{"formula": "α-cristobalite SiO2(101) slab bearing 4.9 single silanols (≡Si-OH) per square nanometer of surface", "case": "band of the Si-O stretch of OH bonded to Si (mixed with the bend of OH bonded to Si; motion of the slab's own bonds; 5 modes per cell) at the reacting site before the step O-SiMe3* + MoO2Cl2 → O-MoO2Cl* + SiMe3Cl (earlier: SiMe3(NMe2) binds at O-H and loses NMe2 as HNMe2), 1.6 nm² supercell", "xc": "r²SCAN+rVV10", "remark": "such values missed their lab check in r2SCAN+rVV10", "min. harmonic freq. in the band [1/cm]": 894, "harmonic frequency ω of the band's highest-frequency mode [1/cm]": 976}